With DFT-PBEsol, we obtain for GaAl$_{3}$O$_{6}$ (space group Pm) a volume of 9.5 Å³ per atom. With DFT-PBE, we obtain for In$_{2}$GaAlN$_{4}$ (space group Pm) (sheared by +3.6% between the [001] and [010] axes) a mean distance to the nearest neighbour of 1.988 Å, a shortest distance from N to its first shell of neighbours of 1.900 Å and a longest distance from N to its first shell of neighbours of 2.206 Å. Calculations on ScGaO$_{3}$ (space group R3c) with DFT-PBEsol yield a calculated band gap of 3.88 eV. Calculations on an atomically thin sheet of AsP (strained +0.75% along both in-plane axes) with DFT-PBEsol yield a mean distance to the nearest neighbour of 2.299 Å, a height between the outermost atoms of 2.382 Å, a shortest distance from P to its first shell of neighbours of 2.205 Å and a longest distance from P to its first shell of neighbours of 2.388 Å. With DFT-PBE, we obtain for RhPtPb4 (space group Cmme) (-1% uniaxial strain along [100]) a lattice constant a of 5.840 Å, a lattice constant b of 9.845 Å, a lattice constant c of 9.868 Å, a density of 13.19 g/cm³, a mean distance to the nearest neighbour of 2.945 Å and a shortest distance from Pt to its first shell of neighbours of 2.920 Å. Calculations on SnSiO$_{4}$ (space group Pc) (+4.5% biaxial strain parallel to (001)) with DFT-r2SCAN yield a longest distance from O to its first shell of neighbours of 1.628 Å and a strain normal to the (001) plane of -2.100 %. Calculations on Hf$_{2}$Zr$_{2}$SnS$_{10}$ (space group P-3m1) (+0.75% biaxial strain parallel to (0001)) with PBE+D3(BJ) yield a volume of 22.1 Å³ per atom. Calculations on MnGeO$_{4}$ (space group Cmmm) (sheared by +1.5% between the [001] and [010] axes) with DFT-PBE yield a largest spin moment on one atom of 2.613 μB, an energy relative to the unstrained cell of 1.052 meV/atom and a shear stress of 2.321 GPa. With DFT-PBEsol, we obtain for In$_{6}$P$_{5}$Sb (space group Cm) (uniaxial [100] strain of +1%) a longest distance from P to its first shell of neighbours of 2.598 Å and a mean transverse strain of -0.342 %. With SCAN, we obtain for an atomically thin sheet of WTe$_{2}$ (tungsten telluride) an electron affinity of 3.63 eV. Calculations on AlB$_{5}$As$_{6}$ (space group Amm2) (at 1 gigapascals) with PBE+D3(BJ) yield a longest distance from As to its first shell of neighbours of 2.033 Å and a change in volume of -3.508 %. With SevenNet-0 (machine-learned potential), we obtain for GeHf$_{2}$O$_{6}$ (space group C222) (remark: without LO-TO splitting) a highest zone-center phonon frequency of 964 cm⁻¹.